DFT results

* La2AsBi (R-3m), Sn_Bi center, 1 in 7: r2SCAN+SOC (remark: doubtful: it includes the strain energy of another functional's geometry) substitutional energy 1.24 eV
* PdZn8 (I4/mmm), neutral H interstitial, 27-atom cell: r²SCAN max. displacement of host atoms 0.122 Å